| Formula | Symmetry | Case | Functional | Remark | Result |
|---|---|---|---|---|---|
| Fe2PtPdGaSi | P4mm | - | DFT-PBEsol | - | mean atomic volume 13.2 A^3/atom |
| Ti6FeIn2 | P-62m, No. 189 | - | DFT-r2SCAN | - | lattice parameter a 7.634 Å; c 3.127 Å |
| WSSe | - | Sb substituting for W (next to 4 S and 2 Se) in a sheet, 12.5% Sb | DFT-HSE06 | - | electron work function 5.28 eV |
| (010) NaSnF2Br surface | P21/m, No. 11 | film thickness 4.0 Å | MVS | - | IP 6.23 eV |
| TaWSSe3 | P-6m2, No. 187 | neutral selenium monovacancy (V_Se) (site 2 of 3), 36 atoms/cell | rVV10 | - | DOS within ~0.4 eV of EF 0.359 states/eV per atom |
| (11-20) GaAl3P3As surface | P3m1, No. 156 | film thickness 7.8 Å | HISS | - | IP 6.44 eV |
| CaLaBi6 | P4/mmm, No. 123 | neutral bismuth monovacancy (V_Bi) (next to 8 Bi, 2 Ca and 2 La), 32 atoms/cell | DFT-HSE06 | doubtful | DOS within ~0.4 eV of EF 0.496 states/eV per atom |
| Au2Sb | P63/mmc | - | TM | - | formation enthalpy 0.07 eV per atom |
| (100) Ta2WMn surface | Pmma, No. 51 | film thickness 8.9 Å | DFT-PBEsol | - | specific surface energy 3.09 J/m² |
| Zr2S | P63/mmc, No. 194 | hafnium at the zirconium position (Hf_Zr), 1 of 16 replaced | DFT-PBEsol | - | DOS within ~0.4 eV of EF 0.591 states/eV per atom |
| (11-20) FrKCl2 surface | R-3m, No. 166 | film thickness 9.3 Å | HLE16 | - | electron affinity (EA) 1.42 eV |
| Nb2MoCo | P4/mmm, No. 123 | - | DFT-PBEsol | - | lattice parameter a 3.158 Å; c 6.043 Å; density ρ 9.385 g/cm^3; avg. NN distance rNN 2.685 Å; shortest interatomic distance 2.674 Å |
| InGaSe3 | Cc, No. 9 | neutral gallium-on-indium antisite defect (Ga_In), 30 atoms/cell | DFT-HSE06 | - | mean radial displacement of the defect's first coordination shell (positive outward) -0.162 Å; maximum host-atom displacement Δr_max 0.176 Å |
| Pb3GeTe12 | I4/mmm | - | DFT-PBEsol | - | formation enthalpy -0.11 eV per atom |
| caesium auride oxide | P63/mmc, No. 194 | - | SevenNet-l3i5+D3(BJ) (machine-learned potential) | - | formation enthalpy -0.75 eV per atom |
| (110) Ni3Sn2Sb surface | Cmcm, No. 63 | film thickness 17.7 Å | r²SCAN+rVV10 | - | DOS within ~0.2 eV of EF 0.528 states/eV per atom |